Simulation summary

We ran r2SCAN meta-GGA on antiperovskite Fe₃PtN (110) and found that its work function is 3.77 eV.

When GaN (Pm3̄n) is calculated with HSE06 hybrid DFT, the net magnetic moment μ is 0.00 μB/atom.

We ran DFT-LDA on Ir₂Pd (P3̄m1) and found that its heat of formation is 0.01 eV/atom.

We ran derived from HSE06, and from the study of self-trapping (r2SCAN, with the carrier's self-interaction removed), with any spin-orbit correction on Na₁₂Nb₄O₁₅(O₂) (P1) and found that its calculated energy gap, corrected for any spin-orbit coupling, minus the depth of the self-trapped hole (STH) state measured from the VBM is 1.63 eV.

We ran r2SCAN meta-GGA on Pd₅Ag₆Sb (P4/mmm) and found that its heat of formation is -0.17 eV/atom.

When Y₅AgSe₈ (C2/m) is calculated with r2SCAN meta-GGA, the calculated density is 5.12 g cm⁻³, the E_compound − E_competing phases is 45 meV per atom and the cohesive energy of the solid is 5.06 eV/atom.

We ran GGA-PBEsol on Ni₃Be₂ (P4/mmm) and found that its calculated density is 7.20 g cm⁻³ and its Fermi-level density of states is 0.44 per eV per atom.

When Ti₂NbBC₂O (P3̄m1) is calculated with r2SCAN meta-GGA, the heat of formation is -1.36 eV/atom.

We ran the study of adsorption in HSE06 (starting from r2SCAN's structures) on the (111) surface of NiSn2 (Fm-3m) and found that its hybrid-DFT (HSE06) adsorption energy for *H is -0.01 eV, its E_ads of CO (HSE06) is -0.71 eV and its HSE06 adsorption energy difference E_ads(H) − E_ads(CO) is 0.70 eV.

When Ca2SeS (R-3m) is calculated with r2SCAN+rVV10, the calculated density is 3.27 g cm⁻³, the E_compound − E_competing phases is 7 meV per atom and the cohesive energy of the solid is 4.96 eV/atom.

When Mn₂Cu₂Sn₃ (Pnma) is calculated with r2SCAN meta-GGA, the mean atomic volume is 18.1 A^3/atom.

We ran r2SCAN+rVV10 on h-GaTe and found that its net magnetic moment μ is 0.00 μB/atom.

When the (105) surface of YBi2O6 (I4/mmm) is calculated with r2SCAN+rVV10 (remark: perhaps lowered by a distortion), the E_surf is 0.82 J/m2.

We ran HSE06 hybrid DFT on CaAl₄SnSi₄O₁₆ (P3̄) and found that its calculated smallest valence-to-conduction band separation at the same k-point is 5.30 eV.

We ran HSE06 hybrid DFT on CuGa₃P₂S₂ (P4̄m2) and found that its calculated smallest valence-to-conduction band separation at the same k-point is 1.88 eV.

We ran r2SCAN meta-GGA on Mg(OH)F (Pnma) and found that its heat of formation is -2.62 eV/atom.

We ran HSE06 hybrid DFT on Mg4ZrN4 (P2/c) and found that its calculated smallest valence-to-conduction band separation at the same k-point is 2.70 eV.

We ran r2SCAN+rVV10 on Mg₂Rh (I4/mmm) and found that its mean atomic volume is 16.7 A^3/atom.

We ran r2SCAN meta-GGA on Cu₂CdSnTe₃Se (010) (Cm) (remark: on (010), next to Cd, Cu and Te) and found that its H₂ dissociated-state energy with the fragments next to each other (r2SCAN meta-GGA) is 0.46 eV.

We ran r2SCAN+U on MgNi₂O₄ (P2/m) and found that its shear elastic modulus is 92 GPa and its modulus of elasticity in tension is 229 GPa.

When Cu2ReCl6 (R-3) is calculated with optB88-vdW, the net magnetic moment μ is 0.00 μB/atom.

When Ho₂₁Ga₄₀Sb₂ (001) (P1̄) is calculated with r2SCAN meta-GGA, the work function is 4.11 eV.

We ran HSE06 hybrid DFT on Sc₂Ge₂O₇ (C2/c) and found that its calculated smallest valence-to-conduction band separation at the same k-point is 6.33 eV and its calculated E_g^SOC is 6.31 eV.

We ran r2SCAN+rVV10 on SrCaNCl (Imma) and found that its mean atomic volume is 20.6 A^3/atom.